First-principles data

Compound  Space group  Method  Result  measured
MoSeS  P-6m2, no. 187  r2SCAN and r2SCAN+rVV10  refractive index n<sub>⊥</sub> for polarisation normal to c 3.940; refractive index for polarisation parallel to the c-axis 2.525  -
C<sub>12</sub>H<sub>8</sub>CdN<sub>2</sub>O<sub>4</sub>S  P-42<sub>1</sub>m, no. 113  r2SCAN and r2SCAN+rVV10  refractive index n<sub>⊥</sub> for polarisation normal to c 1.546; refractive index for polarisation parallel to the c-axis 1.968  -
BaLaAlO4  P212121  r²SCAN  refractive index for polarisation parallel to the a-axis 1.935; refractive index for light polarized along the b axis 1.982; refractive index for polarisation parallel to the c-axis 1.962  -
Na<sub>2</sub>HPO<sub>3</sub>·5H<sub>2</sub>O  Pmn2<sub>1</sub>, no. 31  r²SCAN  refractive index for polarisation parallel to the a-axis 1.459; refractive index for light polarized along the b axis 1.473; refractive index for polarisation parallel to the c-axis 1.456  refractive index 1.443 (at 589 nm, 298 K)
ZrLaF<sub>7</sub>  P2<sub>1</sub>, no. 4  r²SCAN  refractive index with the optical electric field at polar angle 78° from the z-axis and azimuthal angle 0° from the x-axis 1.485; refractive index for light polarized along the b axis 1.486; refractive index for polarisation parallel to the c-axis 1.494  -
Sr2GeSe4  Ama2  r2SCAN and r2SCAN+rVV10  refractive index for polarisation parallel to the a-axis 2.349; refractive index for light polarized along the b axis 2.313; refractive index for polarisation parallel to the c-axis 2.393  -
Ca<sub>4</sub>OCl<sub>6</sub>  P6<sub>3</sub>mc, no. 186  r²SCAN  refractive index n<sub>⊥</sub> for polarisation normal to c 1.755; refractive index for polarisation parallel to the c-axis 1.765  -
AgB4O6F  C2  r²SCAN  refractive index with the optical electric field at polar angle 4° from the z-axis and azimuthal angle 180° from the x-axis 1.475; refractive index with the optical electric field at polar angle 86° from the z-axis and azimuthal angle 0° from the x-axis 1.635; refractive index for light polarized along the b axis 1.636  -
Mg2ZnTe3  Cc  r2SCAN and r2SCAN+rVV10  refractive index with the optical electric field at polar angle 69° from the z-axis and azimuthal angle 0° from the x-axis 2.395; refractive index for light polarized along the b axis 2.395; refractive index with the optical electric field at polar angle 21° from the z-axis and azimuthal angle 180° from the x-axis 2.409  -
Cd4TeSeS2  I-42m  r2SCAN and r2SCAN+rVV10  refractive index n<sub>⊥</sub> for polarisation normal to c 2.521; refractive index for polarisation parallel to the c-axis 2.515  -
Al<sub>2</sub>SbP  I-42d, no. 122  r2SCAN and r2SCAN+rVV10  refractive index n<sub>⊥</sub> for polarisation normal to c 3.009; refractive index for polarisation parallel to the c-axis 3.006  -
InNb<sub>3</sub>P<sub>6</sub>O<sub>24</sub>  R3, no. 146  r²SCAN  refractive index n<sub>⊥</sub> for polarisation normal to c 1.815; refractive index for polarisation parallel to the c-axis 1.782  -
YWN3  R3c  r²SCAN  refractive index n<sub>⊥</sub> for polarisation normal to c 3.433; refractive index for polarisation parallel to the c-axis 2.988  -
SnPF<sub>7</sub>  P1, no. 1  r2SCAN and r2SCAN+rVV10  refractive index with the optical electric field at polar angle 49° from the z-axis and azimuthal angle 72° from the x-axis 1.575; refractive index with the optical electric field at polar angle 61° from the z-axis and azimuthal angle −47° from the x-axis 1.583; refractive index with the optical electric field at polar angle 55° from the z-axis and azimuthal angle −160° from the x-axis 1.592  -
AlLaBa<sub>2</sub>S<sub>5</sub>  Cmc2<sub>1</sub>, no. 36  r2SCAN and r2SCAN+rVV10  refractive index for polarisation parallel to the a-axis 2.256; refractive index for light polarized along the b axis 2.201; refractive index for polarisation parallel to the c-axis 2.168  -
C<sub>6</sub>H<sub>4</sub>MoN<sub>6</sub>O<sub>8</sub>Zn<sub>2</sub>  I-42m, no. 121  r²SCAN  refractive index n<sub>⊥</sub> for polarisation normal to c 1.525; refractive index for polarisation parallel to the c-axis 1.602  -